Mo(cyclo[C(CHCH3)CHCHCHCHCH])(PhEt) adsorbed on Mo(110), PhEt: ethylbenzene
functional: rev-vdW-DF2
minimum Mo-Mo bond length between adsorbate and surface: 2.40 Å
shortest C-Mo distance (adsorbate C, surface Mo): 2.14 Å
shortest H-Mo distance (adsorbate H, surface Mo): 2.03 Å
max. C-C bond length (adsorbate): 1.53 Å
longest Mo–C bond in the adsorbed species: 2.42 Å
longest C–H bond in the adsorbed species: 1.16 Å

Mo(N(CH3)2)3(NH3) adsorbed on Mo/N-terminated β-Mo2N(001)
functional: rev-vdW-DF2
minimum Mo-Mo bond length between adsorbate and surface: 2.46 Å
shortest N-Mo distance (adsorbate N, surface Mo): 2.18 Å
longest Mo–N bond in the adsorbed species: 2.32 Å
longest C–N bond in the adsorbed species: 1.47 Å